Simulation summary

beta-Si3N4 (P63/m), Pt on Si's site, charge -4, Pt relaxed off the site, no free-carrier scattering, 1e20 defects/cm³
functional: r2SCAN + T-matrix and Boltzmann transport
remark: this method missed its lab check on dopants that give free carriers; this method makes the pure crystal's conductivity far too high
average mass-only phonon-defect scattering rate at 2 THz: 7.8 ns⁻¹
average mass-only phonon-defect scattering rate at 3 THz: 110 ns⁻¹
average mass-only phonon-defect scattering rate at 4 THz: 440 ns⁻¹
average mass-only phonon-defect scattering rate at 6 THz: 140 ns⁻¹
average mass-only phonon-defect scattering rate at 8 THz: 83 ns⁻¹
average mass-only phonon-defect scattering rate at 12 THz: 71 ns⁻¹

β-Ga₂O₃, S_O center, threefold-coordinated O site with two octahedral Ga neighbors, neutral charge state, defect concentration 1×10²⁰ cm⁻³
functional: r2SCAN + T-matrix and Boltzmann transport
remark: this method missed its lab check; the longest shear waves are probably too slow
average mass-only phonon-defect scattering rate at 1 THz: 0.0041 ns⁻¹

diamond cubic Si, O_Si center, neutral, off-site O, vacancy–interstitial-like, defect concentration 1×10²⁰ cm⁻³
functional: r2SCAN + T-matrix and Boltzmann transport
remark: this method missed its lab check
average mass-only phonon-defect scattering rate at 1 THz: 0.0048 ns⁻¹
average mass-only phonon-defect scattering rate at 1.5 THz: 0.025 ns⁻¹
average mass-only phonon-defect scattering rate at 2 THz: 0.084 ns⁻¹
average mass-only phonon-defect scattering rate at 3 THz: 0.58 ns⁻¹
average mass-only phonon-defect scattering rate at 4 THz: 3.6 ns⁻¹
average mass-only phonon-defect scattering rate at 6 THz: 12 ns⁻¹

ZnInGaO₄ (indium gallium zinc oxide) (No. 160), Er dopant on an In site, ordered model, charge q = 0, n_def = 1×10²⁰ cm⁻³
functional: PBEsol (partly with r2SCAN force constants) + T-matrix and Boltzmann transport
remark: the same calculation in r2SCAN missed its lab check; the real, disordered material conducts heat much less well
average mass-only phonon-defect scattering rate at 0.5 THz: 0.0036 ns⁻¹
average mass-only phonon-defect scattering rate at 1 THz: 0.061 ns⁻¹
average mass-only phonon-defect scattering rate at 1.5 THz: 0.43 ns⁻¹
average mass-only phonon-defect scattering rate at 2 THz: 3.6 ns⁻¹
average mass-only phonon-defect scattering rate at 3 THz: 9.6 ns⁻¹
average mass-only phonon-defect scattering rate at 4 THz: 16 ns⁻¹

zinc blende Ge₀.₅Si₀.₅, vanadium on the Si site, ordered configuration, -1 charge state, 2 unpaired spins, carrier scattering excluded, defect density 1e20 cm⁻³
functional: PBEsol (partly with r2SCAN force constants) + T-matrix and Boltzmann transport
remark: the same calculation in r2SCAN missed its lab check on dopants that give free carriers; leaves out scattering by the defect's spin or reorientation; from a small supercell, whose images affect the defect strongly; the real, disordered material conducts heat much less well
average mass-only phonon-defect scattering rate at 0.5 THz: 0.0012 ns⁻¹
average mass-only phonon-defect scattering rate at 1 THz: 0.022 ns⁻¹
average mass-only phonon-defect scattering rate at 1.5 THz: 0.14 ns⁻¹
average mass-only phonon-defect scattering rate at 2 THz: 0.93 ns⁻¹
average mass-only phonon-defect scattering rate at 3 THz: 6.2 ns⁻¹
average mass-only phonon-defect scattering rate at 4 THz: 3.8 ns⁻¹

zinc blende AlP (F-43m), O_P center, charge state -1, off-center O, free-carrier scattering neglected, defect concentration 1×10²⁰ cm⁻³
functional: r2SCAN + T-matrix and Boltzmann transport
remark: this method missed its lab check on dopants that give free carriers
average mass-only phonon-defect scattering rate at 1 THz: 0.010 ns⁻¹
average mass-only phonon-defect scattering rate at 1.5 THz: 0.053 ns⁻¹
average mass-only phonon-defect scattering rate at 2 THz: 0.18 ns⁻¹
average mass-only phonon-defect scattering rate at 3 THz: 1.2 ns⁻¹
average mass-only phonon-defect scattering rate at 4 THz: 5.7 ns⁻¹
average mass-only phonon-defect scattering rate at 6 THz: 15 ns⁻¹

α-Al₂O₃, H_O center, defect charge +1, concentration 1e20 cm⁻³, carrier-phonon scattering not included
functional: r2SCAN + T-matrix and Boltzmann transport
remark: this method missed its lab check on dopants that give free carriers
average mass-only phonon-defect scattering rate at 2 THz: 0.020 ns⁻¹
average mass-only phonon-defect scattering rate at 3 THz: 0.095 ns⁻¹
average mass-only phonon-defect scattering rate at 4 THz: 0.28 ns⁻¹
average mass-only phonon-defect scattering rate at 6 THz: 1.2 ns⁻¹
average mass-only phonon-defect scattering rate at 8 THz: 2.5 ns⁻¹
average mass-only phonon-defect scattering rate at 12 THz: 12 ns⁻¹

cubic diamond (C), O_C center, defect charge -2, concentration 1e20 cm⁻³, carrier-phonon scattering not included
functional: PBEsol (partly with r2SCAN force constants) + T-matrix and Boltzmann transport
remark: the same calculation in r2SCAN missed its lab check on dopants that give free carriers; from a small supercell, whose images affect the defect strongly
average mass-only phonon-defect scattering rate at 4 THz: 0.0051 ns⁻¹
average mass-only phonon-defect scattering rate at 6 THz: 0.028 ns⁻¹
average mass-only phonon-defect scattering rate at 8 THz: 0.097 ns⁻¹
average mass-only phonon-defect scattering rate at 12 THz: 0.71 ns⁻¹
average mass-only phonon-defect scattering rate at 16 THz: 4.5 ns⁻¹
average mass-only phonon-defect scattering rate at 24 THz: 9.6 ns⁻¹

wurtzite ZnO, Si_Zn center, defect charge +2, concentration 1e20 cm⁻³, carrier-phonon scattering not included
functional: HSE06 (partly with r2SCAN force constants) + T-matrix and Boltzmann transport
remark: the same calculation in r2SCAN missed its lab check on dopants that give free carriers; the longest shear waves are probably too slow
average mass-only phonon-defect scattering rate at 0.5 THz: 0.0035 ns⁻¹
average mass-only phonon-defect scattering rate at 1 THz: 0.050 ns⁻¹

4H-SiC (P63mc), Li on Si's site, 4H polytype, quasi-cubic (k) Si site, neutral, 3 unpaired electrons, 1e20 defects/cm³
functional: PBEsol (partly with r2SCAN force constants) + T-matrix and Boltzmann transport
remark: the same calculation in r2SCAN missed its lab check; leaves out scattering by the defect's spin or reorientation; the change in the bonds probably reaches beyond the atoms calculated; from a small supercell, whose images affect the defect strongly
average mass-only phonon-defect scattering rate at 2 THz: 0.044 ns⁻¹
average mass-only phonon-defect scattering rate at 3 THz: 0.22 ns⁻¹
average mass-only phonon-defect scattering rate at 4 THz: 0.67 ns⁻¹
average mass-only phonon-defect scattering rate at 6 THz: 3.1 ns⁻¹
average mass-only phonon-defect scattering rate at 8 THz: 13 ns⁻¹
average mass-only phonon-defect scattering rate at 12 THz: 74 ns⁻¹

zinc blende GaP, Ti_Ga center, defect charge +1, concentration 1e20 cm⁻³, carrier-phonon scattering not included
functional: r2SCAN + T-matrix and Boltzmann transport
remark: this method missed its lab check on dopants that give free carriers
average mass-only phonon-defect scattering rate at 0.5 THz: 0.00089 ns⁻¹
average mass-only phonon-defect scattering rate at 1 THz: 0.016 ns⁻¹
average mass-only phonon-defect scattering rate at 1.5 THz: 0.093 ns⁻¹
average mass-only phonon-defect scattering rate at 2 THz: 0.39 ns⁻¹
average mass-only phonon-defect scattering rate at 3 THz: 5.3 ns⁻¹

c-BN, Sb_B center, net charge +1, 1 unpaired e⁻, 1E20 defects/cc, free-carrier scattering omitted
functional: PBEsol (partly with r2SCAN force constants) + T-matrix and Boltzmann transport
remark: the same calculation in r2SCAN missed its lab check on dopants that give free carriers; leaves out scattering by the defect's spin or reorientation; from a small supercell, whose images affect the defect strongly
average mass-only phonon-defect scattering rate at 3 THz: 3.0 ns⁻¹
average mass-only phonon-defect scattering rate at 4 THz: 16 ns⁻¹
average mass-only phonon-defect scattering rate at 6 THz: 700 ns⁻¹
average mass-only phonon-defect scattering rate at 8 THz: 230 ns⁻¹
average mass-only phonon-defect scattering rate at 12 THz: 64 ns⁻¹
average mass-only phonon-defect scattering rate at 16 THz: 60 ns⁻¹

baddeleyite-type HfO₂, Mo_Hf center, defect charge +2, concentration 1e20 cm⁻³, carrier-phonon scattering not included
functional: HSE06 (partly with r2SCAN force constants) + T-matrix and Boltzmann transport
remark: the same calculation in r2SCAN missed its lab check on dopants that give free carriers; the host's anharmonic force constants fit less well than usual
average mass-only phonon-defect scattering rate at 1.5 THz: 0.24 ns⁻¹
average mass-only phonon-defect scattering rate at 2 THz: 0.80 ns⁻¹
average mass-only phonon-defect scattering rate at 3 THz: 5.7 ns⁻¹
average mass-only phonon-defect scattering rate at 4 THz: 23 ns⁻¹
average mass-only phonon-defect scattering rate at 6 THz: 35 ns⁻¹
average mass-only phonon-defect scattering rate at 8 THz: 50 ns⁻¹

α-Ge, Pt_Ge center, neutral point defects, number density 1·10²⁰ cm⁻³
functional: PBEsol (partly with r2SCAN force constants) + T-matrix and Boltzmann transport
remark: the same calculation in r2SCAN missed its lab check; rough, as its electronic state depends on the k-points; the host's gap nearly or wholly closes in this functional; rough, as an atom is too loosely held to be harmonic; the force constants are rough
average mass-only phonon-defect scattering rate at 0.5 THz: 0.044 ns⁻¹
average mass-only phonon-defect scattering rate at 1 THz: 1.2 ns⁻¹
average mass-only phonon-defect scattering rate at 1.5 THz: 32 ns⁻¹
average mass-only phonon-defect scattering rate at 2 THz: 42 ns⁻¹
average mass-only phonon-defect scattering rate at 3 THz: 21 ns⁻¹
average mass-only phonon-defect scattering rate at 4 THz: 15 ns⁻¹

rutile GeO₂, Cl_O center, defect charge +1, concentration 1e20 cm⁻³, carrier-phonon scattering not included
functional: r2SCAN + T-matrix and Boltzmann transport
remark: this method missed its lab check on dopants that give free carriers; rough, as an atom is too loosely held to be harmonic
average mass-only phonon-defect scattering rate at 1.5 THz: 0.011 ns⁻¹
average mass-only phonon-defect scattering rate at 2 THz: 0.036 ns⁻¹
average mass-only phonon-defect scattering rate at 3 THz: 0.19 ns⁻¹
average mass-only phonon-defect scattering rate at 4 THz: 0.63 ns⁻¹
average mass-only phonon-defect scattering rate at 6 THz: 13 ns⁻¹
average mass-only phonon-defect scattering rate at 8 THz: 27 ns⁻¹

wurtzite AlN (P6₃mc), Pt_Al center, neutral defect with 3 unpaired electrons, concentration 1 × 10²⁰ cm⁻³
functional: r2SCAN + T-matrix and Boltzmann transport
remark: this method missed its lab check; leaves out scattering by the defect's spin or reorientation
average mass-only phonon-defect scattering rate at 2 THz: 8.6 ns⁻¹
average mass-only phonon-defect scattering rate at 3 THz: 170 ns⁻¹
average mass-only phonon-defect scattering rate at 4 THz: 520 ns⁻¹
average mass-only phonon-defect scattering rate at 6 THz: 85 ns⁻¹
average mass-only phonon-defect scattering rate at 8 THz: 56 ns⁻¹
average mass-only phonon-defect scattering rate at 12 THz: 76 ns⁻¹

zinc blende InP (F-43m), Ti_In center, defect charge +1, concentration 1e20 cm⁻³, carrier-phonon scattering not included
functional: r2SCAN + T-matrix and Boltzmann transport
remark: this method missed its lab check on dopants that give free carriers
average mass-only phonon-defect scattering rate at 0.5 THz: 0.017 ns⁻¹
average mass-only phonon-defect scattering rate at 1 THz: 0.32 ns⁻¹
average mass-only phonon-defect scattering rate at 1.5 THz: 2.4 ns⁻¹
average mass-only phonon-defect scattering rate at 2 THz: 14 ns⁻¹
average mass-only phonon-defect scattering rate at 3 THz: 64 ns⁻¹

zinc blende BP, Co_B center, net charge +1, 1 unpaired e⁻, 1E20 defects/cc, free-carrier scattering omitted
functional: r2SCAN + T-matrix and Boltzmann transport
remark: this method missed its lab check on dopants that give free carriers; leaves out scattering by the defect's spin or reorientation; rough, as its spin state depends on the k-points
average mass-only phonon-defect scattering rate at 1.5 THz: 0.090 ns⁻¹
average mass-only phonon-defect scattering rate at 2 THz: 0.31 ns⁻¹
average mass-only phonon-defect scattering rate at 3 THz: 2.1 ns⁻¹
average mass-only phonon-defect scattering rate at 4 THz: 11 ns⁻¹
average mass-only phonon-defect scattering rate at 6 THz: 190 ns⁻¹
average mass-only phonon-defect scattering rate at 8 THz: 85 ns⁻¹

MgO (Fm-3m), vanadium on the Mg site, neutral defect with 3 unpaired electrons, concentration 1 × 10²⁰ cm⁻³
functional: HSE06 (partly with r2SCAN force constants) + T-matrix and Boltzmann transport
remark: the same calculation in r2SCAN missed its lab check; leaves out scattering by the defect's spin or reorientation
average mass-only phonon-defect scattering rate at 2 THz: 0.13 ns⁻¹
average mass-only phonon-defect scattering rate at 3 THz: 0.83 ns⁻¹
average mass-only phonon-defect scattering rate at 4 THz: 3.9 ns⁻¹
average mass-only phonon-defect scattering rate at 6 THz: 79 ns⁻¹
average mass-only phonon-defect scattering rate at 8 THz: 45 ns⁻¹
average mass-only phonon-defect scattering rate at 12 THz: 16 ns⁻¹

monoclinic ZrO2 (P21/c), In on Zr's site, charge -1, no free-carrier scattering, 1e20 defects/cm³
functional: r2SCAN + T-matrix and Boltzmann transport
remark: this method missed its lab check on dopants that give free carriers; the host's anharmonic force constants fit less well than usual
average mass-only phonon-defect scattering rate at 1.5 THz: 0.037 ns⁻¹
average mass-only phonon-defect scattering rate at 2 THz: 0.13 ns⁻¹
average mass-only phonon-defect scattering rate at 3 THz: 1.2 ns⁻¹
average mass-only phonon-defect scattering rate at 4 THz: 4.5 ns⁻¹
average mass-only phonon-defect scattering rate at 6 THz: 5.5 ns⁻¹
average mass-only phonon-defect scattering rate at 8 THz: 5.9 ns⁻¹

bixbyite In2O3 (Ia-3), Al on In's site, S6-symmetric In site, neutral, 1e20 defects/cm³
functional: PBEsol (partly with r2SCAN force constants) + T-matrix and Boltzmann transport
remark: the same calculation in r2SCAN missed its lab check
average mass-only phonon-defect scattering rate at 0.5 THz: 0.0097 ns⁻¹
average mass-only phonon-defect scattering rate at 1 THz: 0.15 ns⁻¹
average mass-only phonon-defect scattering rate at 1.5 THz: 0.70 ns⁻¹
average mass-only phonon-defect scattering rate at 2 THz: 2.2 ns⁻¹
average mass-only phonon-defect scattering rate at 3 THz: 16 ns⁻¹
average mass-only phonon-defect scattering rate at 4 THz: 33 ns⁻¹

wurtzite GaN (P6₃mc), S_N center, defect charge +1, concentration 1e20 cm⁻³, carrier-phonon scattering not included
functional: r2SCAN + T-matrix and Boltzmann transport
remark: this method missed its lab check on dopants that give free carriers
average mass-only phonon-defect scattering rate at 1 THz: 0.0030 ns⁻¹
average mass-only phonon-defect scattering rate at 1.5 THz: 0.015 ns⁻¹
average mass-only phonon-defect scattering rate at 2 THz: 0.049 ns⁻¹
average mass-only phonon-defect scattering rate at 3 THz: 0.27 ns⁻¹
average mass-only phonon-defect scattering rate at 4 THz: 1.2 ns⁻¹
average mass-only phonon-defect scattering rate at 6 THz: 1.4 ns⁻¹

cubic BAs (F-43m), Hf_B center, charge state +1, off-center Hf, free-carrier scattering neglected, defect concentration 1×10²⁰ cm⁻³
functional: PBEsol (partly with r2SCAN force constants) + T-matrix and Boltzmann transport
remark: the same calculation in r2SCAN missed its lab check on dopants that give free carriers; from a small supercell, whose images affect the defect strongly
average mass-only phonon-defect scattering rate at 1.5 THz: 1.9 ns⁻¹
average mass-only phonon-defect scattering rate at 2 THz: 10 ns⁻¹
average mass-only phonon-defect scattering rate at 3 THz: 250 ns⁻¹
average mass-only phonon-defect scattering rate at 4 THz: 73 ns⁻¹
average mass-only phonon-defect scattering rate at 6 THz: 39 ns⁻¹
average mass-only phonon-defect scattering rate at 8 THz: 58 ns⁻¹

zinc blende InAs (F-43m), Sn_In center, defect charge +1, concentration 1e20 cm⁻³, carrier-phonon scattering not included
functional: PBEsol (partly with r2SCAN force constants) + T-matrix and Boltzmann transport
remark: the same calculation in r2SCAN missed its lab check on dopants that give free carriers; the host's gap nearly or wholly closes in this functional
average mass-only phonon-defect scattering rate at 0.5 THz: 9.3e-05 ns⁻¹
average mass-only phonon-defect scattering rate at 1 THz: 0.0035 ns⁻¹
average mass-only phonon-defect scattering rate at 1.5 THz: 0.077 ns⁻¹
average mass-only phonon-defect scattering rate at 2 THz: 0.059 ns⁻¹